Calculated properties

| Formula | Space group | Case | Method | Remark | Ionization potential (IP) [eV] |
|---|---|---|---|---|---|
| MgPtAu2O4 | P2/m | (001) surface, ending in 2 O over MgPt, from the bulk band edges | r2SCAN | - | 7.43 |
| Pr<sub>2</sub>Ti<sub>2</sub>O<sub>5</sub>S<sub>2</sub> | I4/mmm | (001) face, outermost layer S, subsurface Pr, from the bulk band edges | r2SCAN | 4f levels left out | 6.35 |
| CaMo2O4 | Fd-3m | (100) surface, ending in half a plane of Mo over 2 O, from the bulk band edges | r²SCAN+U | - | 4.11 |
| Ag<sub>2</sub>Cu(NO<sub>3</sub>)<sub>4</sub> | P-1 | (100) face, outermost layer 2 O (out of NO<sub>3</sub>), subsurface NO, a half layer of O and N, from the bulk band edges | r2SCAN | - | 6.98 |
| SrSnSi3O9 | P-6c2 | (11-20) surface, ending in SiO2 over O, from the bulk band edges | r2SCAN | - | 8.22 |
| Lu<sub>3</sub>AlO<sub>6</sub> | R-3 | (11-20) face, outermost layer a half layer of O, subsurface O and 2 Lu, from the bulk band edges | r2SCAN | - | 5.68 |
| MgCd<sub>2</sub>ZnSe<sub>4</sub> | I-4 | (110) face, outermost layer CdZnSe<sub>2</sub>, subsurface Se, from the bulk band edges | HSE06 | - | 6.55 |
| BaAu<sub>2</sub>Se<sub>2</sub> | I4<sub>1</sub>/amd | (001) face, outermost layer Se, subsurface a half layer of Ba and 2 Au, from the bulk band edges | HSE06 | - | 5.16 |